Computed values

| Crystal | Symmetry | Case | Functional | Vacuum work function [eV] |
|---|---|---|---|---|
| NiIrCuGa | F-43m | (100) surface, ending in NiIr over CuGa | r2SCAN | 4.80 |
| antiperovskite Fe3RhN | - | (111)-oriented surface, outermost layer N, subsurface Fe3Rh | r2SCAN | 5.66 |
| cubic Au4SnSb3 | Pm-3m, #221 | (111)-oriented surface, outermost layer 4 Au, subsurface SnSb3 | r2SCAN | 4.46 |
| orthorhombic Mn2CoGa | Imm2, #44 | (101)-oriented surface, outermost layer Mn, subsurface Mn and Ga | r2SCAN | 3.72 |
| L12 trititanium aluminide | - | (111)-oriented surface, outermost layer Ti3Al, subsurface Ti3Al | r2SCAN | 4.33 |
| cubic TaRuRhZn | F-43m, #216 | (100)-oriented surface, outermost layer TaZn, subsurface RuRh | r2SCAN | 4.20 |
| MgNi3C | Pm-3m | (111) surface, ending in MgNi3 over C | r2SCAN | 4.62 |
| trigonal YHf2N3 | P-3m1, #164 | (10-11)-oriented surface, outermost layer N, subsurface Hf, N and Hf | r2SCAN | 3.26 |
| hexagonal Mg4RhIrGe2 | P-6m2, #187 | (10-10)-oriented surface, outermost layer Mg2Rh, subsurface Mg2Ir | r2SCAN | 3.60 |
| tetragonal ThIr2Si2 | P4/nmm, #129 | (100)-oriented surface, outermost layer ThIr2Si2, subsurface ThIr2Si2 | r2SCAN | 4.23 |
| ScAu2 | I4/mmm | (101) surface, ending in half a plane of Au over Au | r2SCAN | 4.50 |
| trigonal IrGe4 | P3121, #152 | (10-10)-oriented surface, outermost layer Ge, subsurface Ge and IrGe2 | r2SCAN | 4.51 |
| hexagonal LiErGe | P-62m, #189 | (0001)-oriented surface, outermost layer Li3Ge2, subsurface Er3Ge | r2SCAN | 3.70 |
| tetragonal Zr5Ge4 | P41212, #92 | (100)-oriented surface, outermost layer Ge, subsurface a half layer of Zr and Ge | r2SCAN | 3.96 |
| orthorhombic ErGa | Cmcm, #63 | (110)-oriented surface, outermost layer Er, subsurface Ga | r2SCAN | 2.44 |
| HoV6Sn6 | P6/mmm | (0001) surface, ending in Sn over 3 V | r2SCAN | 4.91 |
| rhombohedral Ni3Pd2 | R-3m, #166 | (10-11)-oriented surface, outermost layer Ni, subsurface Pd, Ni and Pd | r2SCAN | 4.67 |
| orthorhombic Y4Mg2C | Cmmm, #65 | (001)-oriented surface, outermost layer Y3C, subsurface YMg2 | r2SCAN | 3.25 |
| tetragonal LaC2 | I4/mmm | (101) surface, ending in half a plane of La over C | r2SCAN | 1.72 |
| GdTi6Sn4 | R-3m | (01-12) surface, ending in Sn over 2 Ti | r2SCAN | 4.40 |
| D03 Fe3Ga | Fm-3m | (110) surface, ending in Fe3Ga over Fe3Ga | r2SCAN | 4.73 |
| monoclinic CaCu | P21/m, #11 | (101)-oriented surface, outermost layer Cu, subsurface 4 Ca | r2SCAN | 2.78 |
| tetragonal La2RuRh3P4 | P-4m2, #115 | (001)-oriented surface, outermost layer La, subsurface Rh | r2SCAN | 2.61 |
| monoclinic W2NiP3 | C2/m, #12 | (100)-oriented surface, outermost layer a half layer of P, subsurface P and W2P | r2SCAN | 4.79 |